* W2C (space group P-31m), S substituting for C (site 1 of 2), 1 in 9: r2SCAN ΔE_sub 2.24 eV
* Ta2O5 (space group Cmmm), Ti substituting for Ta, 1 in 8: revPBE (remark: doubtful: it includes the strain energy of another functional's geometry) ΔE_sub 1.59 eV
* Sn₂GeSi (space group P3m1), Ga_Si (next to 1 Ge and 3 Sn), 1-in-8 replacement: r2SCAN (remark: doubtful) ΔE_sub -0.37 eV
* titanium monosilicide (space group Cmmm), Zr_Ti, (100)-oriented, in-plane biaxial strain of +1.2%, 1 of 16 sites doped: PBEsol ΔE_sub 0.14 eV